Within HSE06, Ti on Hf's site next to Zr on Hf's site in HfO2 in Pca21 (charge -1, spin 1/2, about C1 symmetry, nucleus: Hf with 7 O at 2.05 to 2.29 Å, 3.37 Å from the atom with the most spin) (remark: hardly checked against measurements for such a metal; the electron may be partly the host's own; the isotropic part lacks core polarization) is found to have an isotropic hyperfine coupling constant of ¹⁷⁷Hf of 7.23 MHz and a ¹⁷⁷Hf anisotropic hyperfine parameter b (A∥ = a + 2b) of -0.20 MHz.